DFT results

HSE06 hybrid DFT predicts that a Ge–Ge defect pair (Ge_Al–Ge_Al) in AlN (ground-state configuration in each charge state) (remark: not checked against measurements) has a change in defect formation energy at -1.5% volumetric strain under hydrostatic deformation, charge state 0 of 177 meV, a change in defect formation energy at +1.5% volumetric strain under hydrostatic deformation, charge state 0 of -175 meV, a formation energy at -2% (001) biaxial strain relative to the unstrained crystal, q = 0 of 42 meV, a formation energy at +2% (001) biaxial strain relative to the unstrained crystal, q = 0 of -73 meV, an E_form(ε = -1%) − E_form(ε = 0), uniaxial σ ∥ [100], q = 0, lowest-energy orientation of -1 meV and an E_form(ε = +1%) − E_form(ε = 0), uniaxial σ ∥ [100], q = 0, lowest-energy orientation of -16 meV.
r2SCAN+rVV10 gives a surface O atom (bonded to Si, and to Sb of the adsorbate; 0.4 Å below the adsorbate-free surface's top heavy atom) beside the adsorbed product of the step O-H* + SbBr3 → O-SbBr2* + HBr on α-cristobalite SiO2 (101) with silanol number αOH = 4.9 nm⁻² (single silanols) (surface coverage 0.61 nm⁻²) (remark: the product may have lower forms) a r(O-Si) of 1.60 Å and an O(surface)-Sb(adsorbate) bond distance of 1.93 Å.
rev-vdW-DF2 gives the reaction Ir(C2H4)2(Cp)* → Ir(C2H4)(Cp)* + C2H4* on Ir(111) precovered with 5.6 CO per nm² (slab area 1.61 × 10⁻¹⁴ cm² per cell) (remark: this method missed its lab check on clean surfaces' barriers; DFT didn't follow the whole path; the clean surface's value is doubtful; it binds differently on the clean surface) a transition-state destabilisation relative to the clean surface, both energies referenced to the gas (positive = less stable) of 0.27 eV.
PBEsol on HSE06 geometries predicts that Hf on Y's site next to Hf on Y's site in cubic Y2O3 in Ia-3 (charge -1, spin 1/2, on the Y site with 6 O at a mean 2.28 Å and the Y site with 6 O at a mean 2.28 Å, about C1 symmetry, nucleus: Hf with 5 O at 2.07 to 2.26 Å, part of the defect, 3.88 Å from the atom with the most spin) has a ∫(ρ↑ − ρ↓) dV over the atom's Voronoi cell of 0.009 electrons.